Simulation summary

HSE06 (relaxed in HSE06) predicts that oxygen interstitial defect in a-In-Ga-O, In/Ga = 3/1 (at a site where it rests at charge 0 as a peroxide ion, with O bonded to In at 2.13 Å, In at 2.32 Å, In at 2.38 Å, and O bonded to In at 2.14 Å, In at 2.15 Å) (remark: a learned potential made the glass; not checked against measurements, and a related check on crystals missed; the RPA puts such levels lower in energy; one site in one model; includes a lasting rearrangement of the glass) has a charge-state transition level (0/2-) under the CBM of 0.90 eV.
rev-vdW-DF2 on r²SCAN+rVV10 geometries gives one HCl molecule in amorphous SiO2 of low density (at one cell's lowest site, centred 3.29 Å from the nearest atom of the undisturbed glass, closest contact H to O 2.01 Å) (remark: not checked against measurements; the glass is a bond-switching model) a ΔE_sol (free gas → dissolved state, negative if exothermic) of -0.36 eV.
r²SCAN-D4//ωB97X-D3(BJ) gives RhH(CO)2⁻ formation from gaseous RhH(CO)3 by electron-induced dipolar dissociation with loss of CO⁺ (remark: not checked against measurements) a reaction threshold energy from thermochemistry at 0 K of 14.06 eV.
r²SCAN predicts that an In atom (bonded to 6 O; 2.53 Å from the defect) at interstitial H (charge +1; as a hydroxyl; nearest metals In at 2.5 Å, In at 2.6 Å, In at 2.7 Å, Zn at 2.9 Å and Ga at 3.2 Å) in a-InGaZnO4 at a low density of 4.75 g/cm³ (remark: not checked against measurements; a learned potential made the glass; without the cell's charged background, about 0.2 eV higher per unit of positive charge; with the core hole its sign may differ) has a ΔEB(In 1s, initial state) with respect to the pristine-film In average of 0.29 eV and a defect-induced initial-state shift in the In 1s binding energy of the same atom of 0.46 eV.
LDA predicts that Ga-doped wurtzite Al0.83Sc0.17N with Ga on 33.3% of cation sites (stress-free, one quasi-random Al24Ga16Sc8N48 cell) has a piezoelectrically stiffened longitudinal sound velocity along the c axis of 8.63 km s⁻¹.
GGA-PBEsol predicts that La-doped t-ZrO2 (P42/nmc) with 6.25% cation substitution, 1.56% charge-compensating and 1.56% uncompensated O vacancies per O site (stress-free, one quasi-random Zr30La2O62 cell) (remark: the same calculation in r2SCAN+rVV10 missed its lab check) has a one third of the trace of the static dielectric tensor at fixed strain of 52.8, a lowest principal clamped static permittivity ε^S of 22.7, a middle principal static relative permittivity at fixed strain of 58.5 and a largest eigenvalue of the static dielectric tensor at fixed strain of 77.2.
HSE06 on r²SCAN geometries gives an O atom (bonded to 1 Ga and 3 Zn; 2.91 Å from the defect) at an O vacancy holding one H (charge -1; as H on metal; the missing O was bonded to 1 In and 2 Zn; nearest metals Zn at 1.9 Å, Zn at 2.2 Å, In at 2.4 Å, In at 2.8 Å and Zn at 3.1 Å) in amorphous multicomponent oxide with In, Ga and Zn cations in a mole ratio of 2:1:3 (remark: such values missed their lab check; a learned potential made the glass; it may ionize in a larger cell; metals trap two of the electrons, and in HSE06 such forms are almost never as stable as charge +1) a C_Q (e²qQ/h) of ¹⁷O of -3.44 MHz.
r²SCAN+rVV10 gives 3-hexyne adsorbed on bare Cu2O(111) (coverage 0.81 per nm², intact) (remark: the surface is metastable, as it has a lower form; a bond of the surface opens) a surface distortion energy of 2.55 eV, an adsorbate preparation energy of 3.23 eV, an interaction energy (E_int) of the distorted fragments, adsorbate and surface of -7.75 eV and a nonlocal correlation contribution to the adsorption energy (dispersion) of -0.46 eV.
rev-vdW-DF2 gives γ-H2V (remark: not checked against measurements) a ΔEf of -0.22 eV per atom.
r²SCAN+rVV10//rev-vdW-DF2 predicts that CH3C(CH)NC(CH3)(O)NC(CH2)CH2 adsorbed on Cu(111) (remark: the same calculation in rev-vdW-DF2 missed its lab check) has a formation energy ΔEf with respect to gaseous CH4, NH3, H2O and H2 of 11.00 eV.
r²SCAN+rVV10 predicts that wurtzite GaN co-doped with Mg (8.33% of cation sites) and Zr (8.33% of cation sites) ((0001) film at 0% biaxial strain, one quasi-random Ga40Mg4Zr4N48 cell) (remark: not checked against measurements) has a piezoelectrically stiffened longitudinal sound velocity along the c axis of 7.63 km s⁻¹.
RPBE on r²SCAN geometries predicts that Rh on Ru's site at the I1 stacking fault on (0001) in Ru (space group P63/mmc) (remark: not checked against measurements; the reference site may not be converged) has an E_seg at the site nearest the fault plane, negative for binding of -0.109 eV.
r²SCAN gives N at the Σ5 (210)[001] symmetric tilt grain boundary in bcc Mo (most stable interstitial site, one solute atom per 0.89 nm²) (remark: this method missed its lab check) an E_seg vs. interstitial solute in bulk Mo (E_seg < 0: segregation favored) of -2.26 eV.
ωB97X-D3(BJ) gives gaseous SnF4(SMe2) (name: (dimethyl sulfide)tetrafluorotin) a maximum F-Sn-S angle of 176 degrees.
a collision-limit estimate on ωB97M(2)//PBE0-D3(BJ) gives the gas-phase reaction BH2Br → BH2 + Br (remark: not checked against measurements) a log10 of an upper bound on the high-pressure rate constant in s⁻¹ at 200 °C of -32.8, a log10 of an upper bound on the high-pressure rate constant in s⁻¹ at 300 °C of -24.2 and a log10 of an upper bound on the high-pressure rate constant in s⁻¹ at 400 °C of -18.1.
rev-vdW-DF2 gives Cu substituting for one Si atom at a depth of 4.5 Å in Mo/Si-terminated tetragonal MoSi2(110) (remark: run without spin, though it may be magnetic) a vertical offset of Cu above the highest atoms of the clean substrate of -4.56 angstrom, a Cu displacement from the ideal lattice site of 0.05 angstrom, a minimum Cu–Si interatomic distance of 2.51 angstrom, a minimum Cu–Mo interatomic distance of 2.68 angstrom, a Bader effective charge of Cu of -0.19 e and a max. host atom displacement of 0.11 angstrom.
DD-PBE0 on r²SCAN geometries predicts that interstitial Cu in amorphous La2Si2O7 (charge 0, mean over cells' lowest sites) (remark: not checked against measurements; a learned potential made the glass; charge or spin leaves the guest in some cells) has a solution energy with a gas-phase Cu atom as reference of -0.62 eV.
ωB97M-V//ωB97X-D3(BJ) gives the gas-phase dissociation Pt(CO)2(NCMe)⁺ → Pt(CO)2⁺ + MeCN (NCMe: acetonitrile) (remark: not checked against measurements; far from the other functionals) a reaction energy for dissociation at 0 K of 1.97 eV.
GGA-PBEsol gives cubic (B1) GaN with 4.17% cation-site Zn and 4.17% anion-site O substitution (stress-free, one quasi-random Ga46Zn2N46O2 cell) (remark: the same calculation in r2SCAN+rVV10 missed its lab check) a ΔE vs. wurtzite (B4) of 820.5 meV per formula unit.
r²SCAN with semicore states gives an In atom (bonded to 6 O at 2.07 to 2.43 Å) in amorphous multicomponent oxide with In, Ga and Zn cations in a mole ratio of 10:1:1 (defect-free, quenched sample 3) (remark: such values missed their lab check, which had only other elements; a learned potential made the glass) a C_Q(¹¹⁵In) of -207 MHz.
r²SCAN+rVV10 gives a top Hf atom (originally bonded to 5 F and 1 O) carrying 3 OCH3 (the surface has 3 F fewer) on a-HfO2 with 6.7 F/nm² (1.19 nm² cell) (remark: one patch of a glass that a learned potential made; the surface is metastable, as it has a lower form) an atoms-in-molecules (AIM) Bader charge of Hf of 2.76 e, a Q_Bader(ligands, total) of -1.97 e, a Δz(Hf), outward positive of 0.24 angstrom, a shortest surface bond of the Hf atom of 1.97 angstrom and a residual coordination number of the Hf atom to the surface of 3.
PBEsol on HSE06 geometries predicts that the mean line of the regular Zn atoms inside the amorphous In3GaZn2O8 in a stack of amorphous Al2O3 on amorphous In3GaZn2O8 (remark: one small model of the interface) has a SD of the initial-state Zn 2p CLS over atomic sites of 0.19 eV.
CCSD(T) with measured sublimation enthalpies gives Rh deposition via Rh(CH2CHCH2)(CO)2(g) + 1/4 O2(g) → Rh(s) + 5/6 CH3CHCH2(g) + 5/2 CO(g) a heat of reaction at 298 K (ΔH) of -0.69 eV.
r²SCAN gives F migration by the interstitial mechanism in WN (space group Pm-3m) (at rest F takes a site of N and pushes that atom out, at the highest saddle for diffusion in three dimensions, F next to 3 W and 3 N) (remark: rough, from a coarse k-mesh) a defect relaxation volume of 11.4 Å³.
transition-state theory on HSE06-D3(BJ)//r²SCAN+rVV10 gives the reaction N-[C2H6ClSi]* + MoO2Cl2 → N-MoOCl2(O[C2H6ClSi])* at a full inhibitor layer of dichlorodimethylsilane (bound by SiMe2Cl2 + H* → SiC2H6Cl* + HCl; 2.6 per nm²), less one molecule per cell, on a-Si3N4 with an areal density of 4.3 per nm² for NH2 and 4.3 per nm² for NH (1.16 nm² cell, gas at 10 Pa) (remark: not checked against measurements; its edge-sharing tetrahedra may be unusually reactive; one patch of a glass that a learned potential made; the slab has a lower form; with estimated vibrations) a lg(r_net / s⁻¹) per site, competing pathways excluded, T = 250 °C of -15.1, a lg(r_net / s⁻¹) per site, competing pathways excluded, T = 400 °C of -11.6 and a lg(r_net / s⁻¹) per site, competing pathways excluded, T = 550 °C of -9.6.
HSE06 ΔSCF on r²SCAN+rVV10 geometries gives an As atom (bonded to 3 H, and to Al of the surface) of intact adsorbed AsH3 on bare α-Al2O3 (0001) substrate (coverage 0.73 per nm²) (remark: its lab check passed, but had no case like this; its calibration, in a metal, may not carry over) an EB(As 3d5/2) (adsorbate-free surface E_vac = 0, calibrated to one experimental line) of 49.54 eV.
harmonic transition-state theory on optB88-vdW//rev-vdW-DF2 predicts that the reaction cyclo[CCCHCHCHCH]* → CHCHCHCHCC* on Mo/N-terminated β-Mo2N(001) (remark: the same calculation in rev-vdW-DF2 missed its lab check on barriers) has a log10(k1/s⁻¹), forward step, T = 200 °C of -1.2, a log10(k1/s⁻¹), forward step, T = 300 °C of 1.4, a log10(k1/s⁻¹), forward step, T = 400 °C of 3.2 and a base-10 logarithm of the reverse reaction rate constant in s⁻¹ at 300 °C of 4.5.
transition-state theory with Eckart tunneling on PW6B95-D3(BJ)//ωB97X-D3(BJ) predicts that the gas-phase reaction HfI4 + cyclo[CH2SiH2CH2SiH2] → Hf(CH2SiH2CH2SiH2I)I3 (second reactant: a molecular model of a carbosilane ring of two Si; surface modeled: a low-k organosilicate) (remark: not checked against measurements; another of the model's groups binds in the highest saddle, which may lie too low) has a log10 rate constant (cm3 molecule-1 s-1, 100 °C, high-P limit) of -25.8, a log10 rate constant (cm3 molecule-1 s-1, 200 °C, high-P limit) of -23.5, a log10 rate constant (cm3 molecule-1 s-1, 300 °C, high-P limit) of -22.0 and a log10 rate constant (cm3 molecule-1 s-1, 400 °C, high-P limit) of -21.0.
r²SCAN+rVV10 predicts that an N atom (bonded to 2 C and Zr; accepting an H bond from O; one of 4 alike) of intact adsorbed Zr(NMe2)4 on Si(100)-(2×1) slab with one OH at the same end of every dimer in a row and one H at the opposite end (coverage 0.85 per nm²) (remark: at best metastable, as a reacted form is lower) has a N–C bond length of 1.45 angstrom, a N–Zr bond length of 2.11 angstrom, a H···acceptor distance of the hydrogen bond accepted from O of 1.87 angstrom and a height h above the top non-H atom of the adsorbate-free slab of 2.2 angstrom.
r²SCAN+rVV10 gives monoclinic Hf0.5Zr0.5O2, space group P21/c, doped with magnesium (9.38% of cation sites) and containing 4.69% compensating oxygen vacancies (stress-free, one quasi-random Zr15Hf14Mg3O61 cell) (remark: not checked against measurements) a shortest axis of the pseudocubic unit cell of 5.130 angstrom, an intermediate-length cell edge in the pseudocubic setting of 5.143 angstrom and a longest cell edge in the pseudocubic setting of 5.284 angstrom.
transition-state theory on r²SCAN+rVV10 (no better than guessing on published processes) gives the initial uptake of HfCl4 after the inhibitor (dimethylamino)trimethylsilane (100 Pa; a full layer wherever it stays) on clean Ru(0001) vs. amorphous HfO2 with 6.7 OH/nm² (precursor at 10 Pa) (remark: this method missed its lab check on sticking probabilities; first steps on ideal surfaces, not a film's selectivity; one patch of a glass that a learned potential made; the limits are for a further step that takes 1 s or no time; this approach missed its lab check on selectivity; uptake on HfO2 may be too high; uptake on Ru(0001) is rough) a lower limit of log10 of the uptake-rate ratio Ru(0001)/HfO2 at 150 °C of -6.1, a lower limit of log10 of the uptake-rate ratio Ru(0001)/HfO2 at 250 °C of -5.6, an upper end of the range of log10(rate on Ru(0001) / rate on HfO2) for uptake at 150 °C of -4.8 and an upper end of the range of log10(rate on Ru(0001) / rate on HfO2) for uptake at 250 °C of -2.6.
r²SCAN gives B at the Σ5 (210)[001] symmetric tilt grain boundary in fcc Ir (one solute atom per 0.83 nm²) (remark: not checked against measurements; the fracture surfaces are metastable) a free surface segregation energy E_seg (bulk Ir interstitial reference, most stable site on either fracture surface, exothermic negative) of -2.08 eV.